| formula | system | method | remark | result |
|---|---|---|---|---|
| silicon carbide | interstitial Ti (Ti_i) diffusion, 3C, +4 charge state | DFT-r2SCAN | this method missed its lab check | three-dimensional diffusion barrier 3.50 eV |
| Al2O3 | H migration by the interstitial mechanism, θ-phase, charge -1 | CCSD(T) embedded in RPA+ | this method missed its lab check | diffusion barrier along [0 1 0] 1.37 eV |